With GGA-PBE, we obtain for MgO2Zn [#123] (remark: doubtful: it includes the strain energy of another functional's geometry) a mixing energy relative to MgO and ZnO in the Fm-3m structure of -6.722 meV/atom.